Calculated properties

Task: estimate the ωB97M-V//ωB97X-D3(BJ) result for the gas-phase dissociation GaMe(tBu)⁻ → GaMe + tBu⁻ (remark: not checked against measurements).
Answer: dissociation energy at 0 K 2.16 eV

Task: estimate the harmonic transition-state theory on optB88-vdW//rev-vdW-DF2 result for the reaction Ti(NH3)CpCl3* → TiCpCl3* + NH3* on N/Ti-terminated TiN(100) (remark: the same calculation in rev-vdW-DF2 missed its lab check on barriers).
Answer: log10 of the forward rate constant in s⁻¹ (200 °C) 10.2, log10 of the forward rate constant in s⁻¹ (300 °C) 10.7, log10 of the forward rate constant in s⁻¹ (400 °C) 11.1 and log10 of the backward rate constant in s⁻¹ (300 °C, per site at unit coverages) 9.5

Q: What does RPBE give for Ge diffusion in bulk fcc Al (remark: the same calculation in r2SCAN missed its lab check)?
A: The migration barrier of the pair of substitutional Ge and a vacancy on Al sites is 0.61 eV.

Task: estimate the optB88-vdW//rev-vdW-DF2 result for c-C(CC)CHCHCHCHCH/Mo(111) (remark: the same calculation in rev-vdW-DF2 missed its lab check).
Answer: formation energy (against CH4(g) and H2(g)) 6.87 eV

Task: estimate the optB88-vdW//r²SCAN+rVV10 result for the reaction O-H* + Ru(tmm)(CO)3 → O-Ru(CO)3(tmm·H)* (Ru(tmm)(CO)3 = tricarbonyl(trimethylenemethane)ruthenium) at a full inhibitor layer of acetylacetone (enol) (bound by Hacac + OH* → C5H7O2* + H2O; 2.8 per nm²), less one molecule per cell, on native copper oxide modeled as Cu2O(100) with 5.6 bridging OH nm⁻² (1.43 nm² supercell) (remark: not checked against measurements).
Answer: transition-state energy (relative to the separated reactants) 0.53 eV, activation barrier (from the adsorbed state) 1.33 eV, shift of the transition-state energy by the inhibitor (inhibited less uninhibited surface, each at its best site) 0.36 eV and reaction energy (from the separated reactants to the adsorbed products) -0.14 eV

Q: What does ωB97M-V//ωB97X-D3(BJ) give for the gas-phase reaction CrOBr⁻ → CrBr⁻ + O (remark: not checked against measurements; unsure, as CCSD(T) disagrees; a ground state's spin is unsure)?
A: The dissociation energy at 0 K is 5.47 eV.

Q: What does r2SCAN give for an O atom (bonded to 3 In at 2.05 to 2.11 Å) in non-crystalline In–Ga–Zn oxide with [In]:[Ga]:[Zn] = 3:1:1 (pristine, quenched model 1) (remark: such values missed their lab check; a learned potential made the glass)?
A: The quadrupole coupling C_Q of ¹⁷O is 6.08 MHz and the field-gradient asymmetry η is 0.12.

Task: estimate the transition-state theory on rev-vdW-DF2//r²SCAN+rVV10 result for the reaction [C6H5N3]* + Mo(CO)6 → [C6H5N3]Mo(CO)5* + CO at a full inhibitor layer of benzotriazole (bound by benzotriazole → C6H5N3*; 2.0 per nm²) on bare W(110) (1.48 nm² cell, gas at 10 Pa) (remark: not checked against measurements; with estimated vibrations).
Answer: log10 of the rate constant of the reaction from the adsorbed state in s⁻¹ (250 °C) 0.4

Task: estimate the ωB97M-V//ωB97X-D3(BJ) result for the gas-phase dissociation Mo(NtBu)2(NMe2)2⁺ → Mo(NtBu)(NMe2)2 + NtBu⁺ (rearranged) (remark: not checked against measurements; a ground state's spin is unsure).
Answer: dissociation energy at 0 K 3.79 eV

Task: estimate the LAK + Boltzmann transport with a constant mean free path result for BaPd2As2 (No. 139) (structure optimized with r2SCAN) (remark: not checked against measurements).
Answer: transverse orbital magnetoresistance Δρ/ρ (averaged over three axes, with field times mean free path at 100 T nm) 5.2 %, transverse orbital magnetoresistance Δρ/ρ (averaged over three axes, with field times mean free path at 1000 T nm) 75 %, longitudinal orbital magnetoresistance Δρ/ρ (averaged over three axes, with field times mean free path at 100 T nm) 1.9 % and longitudinal orbital magnetoresistance Δρ/ρ (averaged over three axes, with field times mean free path at 1000 T nm) 24 %

Q: What does B2GP-PLYP-D3(BJ)//ωB97X-D3(BJ) give for the GaBr + Cl channel of gas-phase GaClBr dissociation (remark: not checked against measurements)?
A: The bond dissociation energy at 0 K is 2.06 eV.

Q: What does r2SCAN give for a substitutional Cl impurity at the O site in monoclinic ZrO2 (4e Wyckoff site with mixed coordination by zirconium (3) and oxygen (1), ⟨d⟩ = 2.21 Å over all neighbours)?
A: The unpaired electrons (charge +1) is 0.0 and the unpaired electrons (charge 0) is 1.

Task: estimate the r²SCAN ΔSCF on r²SCAN+rVV10 geometries result for a C atom (bonded to O and Co; one of 2 alike) of gaseous dicarbonyl(cyclopentadienyl)cobalt (CoCp(CO)2) (free gas-phase molecule).
Answer: core-level C 1s binding energy (from the vacuum level, calibrated to one measured line) 292.82 eV, core-level C 1s binding-energy shift (relative to C bonded to 4 H in gaseous CH4) 1.98 eV, initial-state part of the C 1s shift (relative to C bonded to 4 H in gaseous CH4) 3.39 eV and final-state (screening) part of the C 1s shift (relative to C bonded to 4 H in gaseous CH4) -1.41 eV

Q: What does rev-vdW-DF2 give for OH overlayer on Ir(111) (surface cell area 1.03 nm²)?
A: The work function (1.0 per nm²) is 5.55 eV, the mean Bader charge per adsorbate (1.0 per nm²) is -0.40 e, the work function (15.5 per nm²) is 5.95 eV and the mean Bader charge per adsorbate (15.5 per nm²) is -0.34 e.

Q: What does ωB97M-V/SMD//B3LYP-D4 give for the first intermediate on the reaction path for Ge–Si cleavage by OH⁻(aq) in SiGe modeled as the Ge(OH)3-SiH3 cluster (3 further explicit waters, etchant at 1 mol/L, associative path; at this point: adduct)?
A: The Ge-Si Wiberg bond order (bond to the leaving group) is 0.89, the intrinsic atomic orbital charge on the central Ge is 1.31 e and the intrinsic atomic orbital charge on the leaving Si is 0.35 e.

Q: What does HSE06 on r²SCAN geometries give for an In atom (neighbours O at 2.07, 2.15, 2.23, 2.24, 2.25 and 2.34 Å; nearest metal Ga at 3.09 Å; 4.01 Å from the defect) at an O vacancy (charge +1; the missing O was bonded to 2 In and 1 Zn; nearest metals In at 2.1 Å, In at 2.1 Å, Zn at 2.7 Å, Zn at 3.6 Å and Zn at 3.7 Å) in amorphous InGaZnO4 of low density (5.53 g/cm³) (remark: a learned potential made the glass; it may ionize in a larger cell; this form is never the stable one in HSE06)?
A: The net s spin on the atom (in its PAW sphere) is 0.002 electrons, the net p spin on the atom (in its PAW sphere) is -0.001 electrons and the net d spin on the atom (in its PAW sphere) is 0.000 electrons.

Q: What does rev-vdW-DF2//PBE0-D3(BJ) give for the gas-phase reaction CH3N(CH3)CH2CH2NCH2 → CH3N(CH3)CH2CH2 + CH2N (remark: not checked against measurements)?
A: The reaction enthalpy at 298 K is 300.6 kJ/mol.

Task: estimate the ωB97X-D3(BJ) result for gaseous Hthd⁺ (doublet, cation of: 2,2,6,6-tetramethyl-3,5-heptanedione (enol)).
Answer: Hirshfeld charge on the O atom that bears no H -0.13 e, lowest Hirshfeld spin population on one CH3 group 0.00, highest Hirshfeld spin population on one CH3 group 0.01, lowest Hirshfeld spin population on one C atom that bears no H 0.00, highest Hirshfeld spin population on one C atom that bears no H 0.07 and Hirshfeld spin population on the OH group 0.13

Q: What does DD-PBE0 on HSE06 geometries give for a substitutional Cu impurity at the Hf site in ordered Hf0.5Zr0.5O2 (No. 7) (polar orthorhombic phase, Hf and Zr in alternate (001) planes, charge -2, spin 1/2, about C1 symmetry, nucleus: O with 2 Zr at 2.12 to 2.26 Å and 2 Hf at 2.13 to 2.25 Å, 4.45 Å from the atom with the most spin)?
A: The isotropic ¹⁷O hyperfine coupling a is -1.61 MHz, the axial ¹⁷O hyperfine coupling b (A∥ = a + 2b) is -0.76 MHz, the quadrupole coupling eQVzz/h of ¹⁷O is -1.53 MHz and the net spin on the atom (in its Voronoi cell) is 0.004 electrons.

Task: estimate the ωB97M-V//ωB97X-D3(BJ) result for gaseous Zr(NMe2)4 (name: tetrakis(dimethylamido)zirconium (TDMAZ)).
Answer: change in the cation's energy on relaxing from the neutral's geometry -0.78 eV

Q: What does r2SCAN give for Cu dissolved in NbC (No. 225) (rich limits from the elemental reference phases or the onset of spontaneous vacancy formation, neglecting secondary compound phases) (remark: not checked against measurements; this route is in doubt)?
A: The equilibrium activation energy of diffusion as an interstitial, from its most stable site (Nb-rich) is 5.17 eV and the equilibrium activation energy of diffusion as an interstitial, from its most stable site (C-rich) is 5.11 eV.

Q: What does harmonic transition-state theory on r²SCAN+rVV10//rev-vdW-DF2 give for loss of one F atom from adsorbed SiClF2 to the surface, forming SiClF* and F*, on Si-terminated Mo3Si(110) (remark: the same calculation in rev-vdW-DF2 missed its lab check on barriers)?
A: The log10 of the forward rate constant in s⁻¹ (200 °C) is 5.2, the log10 of the forward rate constant in s⁻¹ (300 °C) is 6.5, the log10 of the forward rate constant in s⁻¹ (400 °C) is 7.5 and the log10 of the backward rate constant in s⁻¹ (300 °C, per site at unit coverages) is 10.4.

Q: What does transition-state theory on CCSD(T)//ωB97M-V give for the gas-phase reaction Ir(EtCp)(cod) + NH3 → Ir(NH2)(cod) + EtCpH (cod: 1,5-cyclooctadiene) (remark: not checked against measurements; the saddle lies below the separated products; a species has a lower, rearranged form; the barrier from the reactants' complex may be much higher)?
A: The log10 of the rate per molecule in s⁻¹ under 100 Pa of the co-reactant (200 °C) is -16.0, the log10 of the rate per molecule in s⁻¹ under 100 Pa of the co-reactant (300 °C) is -11.5 and the log10 of the rate per molecule in s⁻¹ under 100 Pa of the co-reactant (400 °C) is -9.3.

Q: What does r²SCAN-D4//ωB97X-D3(BJ) give for electron-impact ion-pair formation from gas-phase OsOCl4 giving OsCl4⁺ and O⁻ (remark: not checked against measurements)?
A: The thermochemical threshold energy at 0 K is 12.14 eV.